## monoclinic HfO2 (P21/c), Ta on Hf's site next to interstitial N, charge -3, spin 1/2, about C1 symmetry
HSE06 results
total spin-up minus spin-down population of the Hf atoms: 0.10 electrons
total spin-up minus spin-down population of the N atoms: 0.03 electrons
total spin-up minus spin-down population of the O atoms: 0.21 electrons
total spin-up minus spin-down population of the Ta atoms: 0.66 electrons